Computed values

With PBE, we obtain for B3Al2As5 (C2) an average distance from the As site to its first coordination shell of 2.133 Å.
Calculations on Y2In3BAs6 (Cm) with PBE yield an average distance from the As site to its first coordination shell of 2.666 Å.
Calculations on Na2H2AsCl (Pm) with PBE yield an average distance from the As site to its first coordination shell of 1.561 Å.
Calculations on TaAsO (C2/m) with PBEsol yield an average distance from the As site to its first coordination shell of 2.623 Å.